DFT-LDA run on NbSnS2Se2 [P3m1], neutral Sn-on-Se antisite (next to 3 Nb), 24-atom cell, from the pure elements (remark: doubtful: it includes the strain energy of another functional's geometry) finished: formation energy = 1.45 eV
PBE+D3(BJ) run on Cu2InGaO4 [P-3m1], neutral H interstitial (H(i)), 32-atom cell, chemical potentials of the pure elements (remark: doubtful: it includes the strain energy of another functional's geometry) finished: formation energy = 0.62 eV
GGA-PBE run on SnGeSi6O16 [C2], neutral O vacancy (V(O)) (site 3 of 8), 24-atom cell, chemical potentials of the pure elements (remark: doubtful: it includes the strain energy of another functional's geometry) finished: formation energy = 3.66 eV
PET-OMat-S (machine-learned potential) run on CsRbZrCl6 [F-43m], neutral Cs vacancy, 36-atom cell, from the pure elements finished: formation energy = 4.00 eV
r²SCAN run on GaAlO3 [R32], neutral O vacancy (V(O)) (site 2 of 2), 40-atom cell, chemical potentials of the pure elements finished: formation energy = 6.74 eV
r²SCAN run on AlF3 [Pm-3m], neutral F vacancy, 32-atom cell, F-rich finished: formation energy = 7.33 eV
GGA-PBE run on Sn3Ge5 [R3m], neutral F interstitial, 32-atom cell, Ge-rich (remark: doubtful: it includes the strain energy of another functional's geometry) finished: formation energy = -2.15 eV
PBEsol+D3(BJ) run on LiPSe2 [Cc], neutral Li-on-P antisite, under +2.4% of biaxial strain in the (100) plane (on the ordered crystal's own axes), 32-atom cell, from the pure elements (remark: doubtful: it includes the strain energy of another functional's geometry) finished: formation energy = -0.09 eV
r²SCAN run on Al3InPAs3 [Pm], neutral interstitial P (P(i)), 32-atom cell, chemical potentials of the pure elements (remark: doubtful: it includes the strain energy of another functional's geometry) finished: formation energy = 2.60 eV
PBE+D3(BJ) run on SnSSe [P3m1], neutral Se vacancy (V(Se)) (site 2 of 2), 24-atom cell, chemical potentials of the pure elements finished: formation energy = 1.33 eV
MACE-MPA-0 (machine-learned potential) run on Al2NP [R3m], neutral P vacancy (V(P)), 28-atom cell, chemical potentials of the pure elements finished: formation energy = 1.68 eV
DFT-LDA run on CuCoAl2 [P4/mmm], neutral Cu-on-Al antisite, 32-atom cell, from the pure elements finished: formation energy = 0.95 eV
r²SCAN run on TaNbN2 [Cm], neutral Ta antisite on the Nb site (Ta(Nb)) (site 2 of 2), 24-atom cell, chemical potentials of the pure elements finished: formation energy = 0.06 eV
GGA-PBEsol run on Ni3Cu3Al2 [P-4m2], neutral Cu vacancy (V(Cu)) (next to 4 Al, 2 Cu and 6 Ni), 32-atom cell, chemical potentials of the pure elements finished: formation energy = 1.33 eV
DFT-LDA run on Pt6Ge2Si [P31m], neutral Ge vacancy (V(Ge)), 27-atom cell, chemical potentials of the pure elements finished: formation energy = 2.61 eV
GGA-PBE run on Si2CGe [P3m1], neutral C vacancy (V(C)), 36-atom cell, chemical potentials of the pure elements (remark: doubtful) finished: formation energy = -2.24 eV